amorphous In-Ga-Zn oxide (In:Ga:Zn = 3:1:2), O atom (neighbours Ga at 1.85 Å (which has 3 O), Zn at 1.95 Å (4 O), In at 2.08 Å (5 O); 3.04 Å from the defect) at an O vacancy with one H 2.2 Å away (charge 0; as H on metal; the missing O was bonded to 2 In and 1 Ga; the metals nearest to the vacant site are Ga at 1.7 Å, In at 2.0 Å, In at 2.4 Å, Ga at 3.4 Å and Zn at 3.5 Å) by LAK on r²SCAN geometries (remark: not checked against measurements; a learned potential made the glass; this form is never the stable one in HSE06) → ¹⁷O isotropic hyperfine coupling constant -55.5 MHz, ¹⁷O hyperfine tensor eigenvalue closest to zero -46.7 MHz, ¹⁷O hyperfine coupling Ayy (intermediate-magnitude principal value) -46.7 MHz, ¹⁷O hyperfine principal value (largest in magnitude) -73.1 MHz
sapphire (Al2O3), Ga_Al–O_i complex, charge -1, spin 1/2, about C1 symmetry, nucleus: O with 3 Al at 1.85 to 1.98 Å and 1 O at 1.86 Å, part of the defect and with the most spin by r²SCAN on HSE06 geometries (remark: this charge is never the stable one) → oxygen-17 quadrupole coupling constant (QCC) -5.80 MHz, Voronoi spin population of the atom 0.475 electrons
SiC (space group P6_3mc), interstitial C at the core of the basal 90° Shockley partial dislocation with Si core atoms, 4H polytype, Burgers vector 1/3⟨1-100⟩, line along ⟨11-20⟩, glide plane (0001), core structure: glide set, with the single-period reconstruction, one defect per 12.3 Å of line by HSE06 on r²SCAN geometries (remark: not checked against measurements) → bulk defect level (+1/0) above Ev 1.52 eV, bulk defect level (0/-1) above Ev 2.58 eV, bulk defect level (-1/-2) above Ev 2.69 eV
aqueous-phase scission of the germanium–oxygen bond in Ge(OH)3-OGe(OH)3 (a molecular model for GeO2) by H3PO4, microsolvated by 2 extra waters, 1 mol/L etchant, associative route by PBE0-D3(BJ)/SMD//B3LYP-D4 (remark: this method missed its lab check) → ΔGPC relative to isolated reactants (T = 25 °C) 1.5 kJ mol⁻¹
Co (space group P63/mmc), in shear on (11-20) along [0001], other stresses relaxed by PBEsol (remark: past the first instability in PBEsol) → stored elastic energy under 12.2% shear deformation 48.9 meV/atom, stored elastic energy under 14% shear deformation 61.5 meV/atom, stored elastic energy under 15.5% shear deformation 72.7 meV/atom, stored elastic energy under 17.5% shear deformation 87.6 meV/atom, stored elastic energy under 21% shear deformation 109.8 meV/atom
nonpolar orthorhombic Pbcn polymorph of Hf0.5Zr0.5O2 in which Y occupies 3.12% of the metal positions and H occupies 1.56% of the anion positions, cell and ions relaxed to zero stress, single Zr16Hf15YO63H SQS cell by HSE06 on r²SCAN+rVV10 geometries (remark: not checked against measurements) → energy above the polar orthorhombic phase (Pca2_1) 33.1 meV per formula unit
surface-hydroxylated m-ZrO2(-111) (4.5 OH_br/nm²), Si atom (bonded to 2 H and 2 N, and to O of the surface) of intact adsorbed SiH2(NEt2)2, coverage = 0.75/nm2 by PBEsol ΔSCF on r²SCAN+rVV10 geometries (remark: not checked against measurements; a bond of the surface opens) → Si 2p3/2 chemical shift relative to Si bonded to 2 H and 2 N in gaseous bis(diethylamino)silane -0.44 eV
amorphous Al2O3 on β-Ga2O3(-201), Al atom (bonded to 4 O at 1.75 to 1.87 Å; 2.4 Å from the defect's centre; 0.1 Å into the amorphous Al2O3 from the interface) at an O vacancy with added H (charge +3; 1.6 Å into the amorphous Al2O3 from the interface) in a stack by r²SCAN ΔSCF on HSE06 geometries (remark: atoms' shifts narrowly missed their lab check; one small model of the interface; the glass has partly ordered; includes a wider rearrangement of the stack; atoms move off their sites; the passivant doesn't stay bonded at the defect; the frozen core made Al's shifts 12% off in test molecules) → aluminum 2p binding energy minus its average over the interior of the amorphous Al2O3 lacking the defect 0.84 eV
wurtzite GaN, B_Ga–Be_i complex, charge +1, spin 1/2, about Cs symmetry, nucleus: Ga with 4 N at 1.93 to 2.08 Å, 2.5 Å from the atom with the most spin, mean of 2 alike by HSE06 (remark: this charge is never the stable one) → CQ(⁶⁹Ga) 30.4 MHz, EFG asymmetry parameter η 0.21, Voronoi spin population of the atom 0.037 electrons, s-orbital spin population in the atom's PAW sphere -0.003 electrons, p-orbital spin population in the atom's PAW sphere 0.004 electrons, atomic d spin population ρd (PAW sphere) 0.016 electrons
MoP (space group P-6m2), freestanding 1.13-nm-thick (11-20)-oriented thin film, slab of 7 atomic layers, ordered H adlayer (5.6 atoms/nm²) on the top surface, 300 K, transport along [0001], projected onto atomic spheres by r2SCAN (remark: magnetic here, unlike the bulk, perhaps spuriously; functionals differ widely on its moments) → relative contribution of adsorbed hydrogen to the ballistic conductance 0.2 %, proportion of the total ballistic conductance G_bal on the Mo and P atoms of plane 1 from the top 19.6 %, proportion of the total ballistic conductance G_bal on the Mo and P atoms of plane 2 from the top 12.1 %, proportion of the total ballistic conductance G_bal on the Mo and P atoms of plane 3 from the top 13.7 %, proportion of the total ballistic conductance G_bal on the Mo and P atoms of plane 4 from the top 14.2 %, proportion of the total ballistic conductance G_bal on the Mo and P atoms of plane 5 from the top 11.2 %
Ta2N (space group P-31m), Pt_N center, lowest of the nonequivalent sites, elemental-reference or zero-vacancy-energy bounds for the rich limits, equilibrium with other compounds disregarded by RPBE on r²SCAN geometries (remark: not checked against measurements) → solution energy of Pt under Ta-rich conditions, relative to bulk Pt 4.17 eV, solution energy of Pt under N-rich conditions, relative to bulk Pt 6.52 eV
non-crystalline In–Ga–Zn oxide with [In]:[Ga]:[Zn] = 2:3:1, Zn atom (bonded to 4 O at 1.89 to 2.02 Å) (the lower in coupling of 2 such), sample 6, generated by quenching, no defect introduced by LAK on r²SCAN geometries (remark: such values missed their lab check; a learned potential made the glass; the sign means little, as η is near 1) → C_Q (e²qQ/h) of ⁶⁷Zn 14.8 MHz
antipolar Pbca-HfO2 with 6.25% of the host cations replaced by gadolinium and 1.56% of the oxygen sites left vacant to compensate, Hf30Gd2O63 SQS supercell, one configuration, matched to the polar phase's (001) plane at +1% biaxial strain, own lowest-energy orientation by PBEsol (remark: not checked against measurements) → ΔE relative to the polar Pca2_1 film -14.4 meV per formula unit
slab of Al0.25Ga0.75N with Si3N4-covered polar faces, Si dangling bond (backed by three N) (charge -1; 5.2 Å into the amorphous Si3N4 from the interface at the N face (000-1) of Al0.25Ga0.75N; nearest its centre are Si at 0.0 Å, N at 1.8 Å and N at 1.8 Å) in a stack by PBEsol on HSE06 geometries (remark: atoms' shifts narrowly missed their lab check; one small model of the interface) → defect-induced Si 2p BE shift in the initial-state approximation (one atom, 3.5 Å from the defect center) -0.43 eV, defect-induced N 1s BE shift in the initial-state approximation (one atom, 3.6 Å from the defect center) -0.40 eV
H_i defect in amorphous In-Ga-Sn-Zn oxide (In:Ga:Sn:Zn = 2:1:1:2), number of atoms: 145, sample index: 5, Fermi level: CBM, reference: ½H2 by r2SCAN (remark: a learned potential made the glass; not checked against measurements) → defect formation energy at the lowest-energy site, q = +1 -1.38 eV, energy of formation at the most favourable site (charge -1, only the hydride included at -1) 1.04 eV, formation energy of a hydroxyl with two nearby trapped electrons at the most stable site in charge state -1 0.09 eV
the gas-phase protolysis RuH2(PF3)4 + HCl → RuHCl(PF3)4 + H2 by transition-state theory with Eckart tunneling on PBE0-D3(BJ)//ωB97X-D3(BJ) (ωB97X-V for some structures) (remark: the same calculation in ωB97M-V missed its lab check on rates) → common logarithm of the high-pressure limiting rate coefficient in cm³ molecule⁻¹ s⁻¹ at 100 °C -35.4, common logarithm of the high-pressure limiting rate coefficient in cm³ molecule⁻¹ s⁻¹ at 200 °C -30.6, common logarithm of the high-pressure limiting rate coefficient in cm³ molecule⁻¹ s⁻¹ at 300 °C -27.4, common logarithm of the high-pressure limiting rate coefficient in cm³ molecule⁻¹ s⁻¹ at 400 °C -25.2
zinc-blende AlAs, C_As–Va_As complex, charge 0, Cs symmetry, local vibrational mode: the 9th highest of 11 found about its light atoms, mostly of atoms other than the defect's C, in a phonon gap by r2SCAN (remark: its lab check passed, but had no case like this; the defect has a further local mode, which wasn't calculated) → harmonic vibrational frequency shift on substituting ¹³C for the defect's ¹²C -1.1 cm^-1
monoclinic HfO2 (space group P2_1/c), F_O–Ti_Hf complex, O sublattice position coordinated by 3 Hf atoms, mean separation 2.08 Å, total spin magnetization 1 μB (charge state 0), 2 μB (charge state -1) by HISS (remark: the host also self-traps holes; such values missed their lab check) → classical (Franck-Condon) emission energy for radiative hole capture at charge -1 4.37 eV, vertical absorption energy for exciting a valence band electron to the defect at charge 0 6.52 eV
individual B atom on the (111) surface of Au by r²SCAN+rVV10 (remark: not checked against measurements) → adsorption energy relative to the free atom (negative = bound) -4.665 eV
amorphous form of Ga2O3, O atom (bonded to 3 Ga at 1.87 to 1.92 Å) (the higher in coupling of 2 such), sample 8, generated by quenching, no defect introduced by r²SCAN with semicore states (remark: such values missed their lab check; a learned potential made the glass) → oxygen-17 quadrupolar coupling C_Q 6.53 MHz
initially bare rutile SnO2(110), after replacing 3.1 O per nm² by S, 1.29 nm² cell by r²SCAN+rVV10 (remark: sensitive to the slab's thickness) → ΔE_vac vs. the unmodified surface (referenced to the potential deep in the slab) -0.24 eV
the reaction SiHCl3* → SiHCl2* + Cl* on Co/Si-terminated CoSi(100) precovered with 3.2 Me-amd per nm², 1.56 nm² cell, Me-amd: N,N'-dimethylacetamidinate by RPBE//rev-vdW-DF2 (remark: the layer rearranges into a lower form than its reference; the layer has a lower arrangement that the search missed; the barrier may be too low, as DFT didn't follow the whole path) → ETS − E(separately adsorbed products) 0.07 eV
non-crystalline In–Ga–Zn oxide with [In]:[Ga]:[Zn] = 4:2:3, O atom (neighbours Ga at 1.92 Å (which has 4 O), In at 2.03 Å (4 O), In at 2.11 Å (5 O), Zn at 2.38 Å (5 O)), defect-free quenched configuration #6, spectral broadening 1 eV, measured ZnO peak used as the energy calibration standard by LAK with a full core hole on r²SCAN geometries (remark: not checked against measurements; a learned potential made the glass) → absolute height of the 1st of 3 peaks in the oxygen K-edge absorption spectrum 0.70 Mb, peak absorption cross section at the oxygen K edge (2nd peak out of 3) 0.92 Mb, maximum cross-section of the 3rd of 3 peaks in the O K-edge absorption spectrum 0.30 Mb
SiH2Cl2 adsorbed on Si(111), with one OH on each top Si atom, coverage 0.87 per nm², intact by rev-vdW-DF2//r²SCAN+rVV10 (remark: not checked against measurements; an idealized termination) → adsorption energy E_ads (negative = exothermic) -0.36 eV
Mo3Si (space group Pm-3n), S bound to the Si vacancy, S adjacent to 12 Mo by PBEsol on rescaled r²SCAN geometries (remark: not checked against measurements) → Eb of interstitial S to the vacancy (no ZPE, Eb > 0 for attraction) 6.98 eV, energy released when the vacancy captures an interstitial S atom (positive if exothermic, with r²SCAN zero-point correction) 7.02 eV
TiN(111) surface with every next-layer N site occupied by NH, reaction N-H* + Sn(NMe2)4 → N-Sn(NMe2)3* + HNMe2 (first ligand exchange), 0.93 nm² supercell by RPBE//r²SCAN+rVV10 (remark: r2SCAN+rVV10 missed its lab check on barriers; a lower path may exist; a structure isn't fully relaxed; the saddle covers only part of the step) → activation energy with respect to the adsorbed reactant 1.06 eV, transition state energy with respect to the isolated reactants 1.74 eV, reverse activation energy from the adsorbed products 0.73 eV, maximum uphill energy along the full pathway through desorption, from any state to any later one 1.74 eV
cleavage of the In–N bond by aqueous HF2⁻ in the In(OH)F(H2O)-NHIn(OH)2(H2O) cluster model of InN, with 3 extra explicit water molecules and 1 M etchant, route where the new group first attaches to the metal by ωB97M-V/SMD//B3LYP-D4 (remark: this method missed its lab check; includes the metal's uptake of water; the metal may hold too few waters; forms with a further bridge, which can be much lower, were left out) → ΔE_elec(TS1), In–F forms and In–O breaks, referenced to separated reactants -121.1 kJ mol⁻¹
InGaZnO4 (R3m) with Si on 4% of the Ga sites (4.9×10²⁰ cm⁻³), crystal with Ga and Zn in separate layers, periodic array of neutral dopants, at the undoped r2SCAN lattice, no spin-orbit coupling by r2SCAN (remark: not checked against measurements) → number of delocalised electrons contributed per dopant 1
NH3-promoted Si–C hydrolysis in water of Si(OH)2F-CH3 (a cluster model of low-k organosilicate glass), microsolvated by 3 extra waters, 1 mol/L etchant, associative route by DLPNO-CCSD(T)/CBS//B3LYP-D4 plus ωB97M-V/SMD solvation (remark: this method missed its lab check) → Gibbs energy change ΔG for forming the prereaction complex from the separated reactants at 25 °C 20.1 kJ mol⁻¹, free energy of TS1 (Si–O formation with H transfer) relative to the isolated reactants at 25 °C 55.6 kJ mol⁻¹, ΔG(INT) vs. separated reactants (adduct, 25 °C) 42.2 kJ mol⁻¹, G(TS2) − ΣG(isolated reactants) for Si–C bond breaking with H transfer at 25 °C 161.1 kJ mol⁻¹, ΔGPC relative to isolated reactants (T = 25 °C) -74.6 kJ mol⁻¹
bare Ge(100) in the p(2×2) buckled-dimer reconstruction, C atom (in C8H24N4Ta; bonded to 3 H and N; one of 8 alike) of reacted Ta(NMe2)5 (split into C8H24N4Ta (on Ge) and C2H6N (on Ge)), coverage = 0.78/nm2 by r²SCAN ΔSCF on r²SCAN+rVV10 geometries (remark: not checked against measurements; other products may be lower) → carbon 1s core-level binding-energy shift relative to C bonded to 3 H and N in gaseous Ta[N(CH3)2]5 0.41 eV, initial-state part of the C 1s shift (relative to C bonded to 3 H and N in gaseous Ta(NMe2)5) 1.51 eV, final-state (screening) part of the C 1s shift (relative to C bonded to 3 H and N in gaseous Ta(NMe2)5) -1.10 eV
Ru2Al3 (space group I4/mmm), Ar bound to the Ru vacancy, Ar adjacent to 9 Al and 5 Ru, E_f(vacancy) included, reference states: Ar gas for the solute, pure Ru for the removed atom by r2SCAN (remark: not checked against measurements) → E_sol (no ZPE) 8.81 eV, heat of solution with zero-point correction 8.84 eV
hydroxylated wurtzite ZnO(10-10), with 3.0 terminal OH, 3.0 bridging OH and 3.0 H2O per nm², N atom (in C6H18HfN3; bonded to 2 C and Hf; one of 3 alike) of the adsorbed product of the step O-H* + Hf(NMe2)4 → O-Hf(NMe2)3* + HNMe2, coverage 0.75 per nm² by r²SCAN on r²SCAN+rVV10 geometries (remark: the product may have lower forms) → Bader charge on N in the ground state -1.28 e, final-state Bader charge of N, including the core-hole charge -1.19 e, ΔN_Bader of the adsorbate (core-hole state minus ground state, overestimates charge transfer) 0.12, highest minus lowest initial-state N 1s core-level shift (CLS) among like atoms 0.12 eV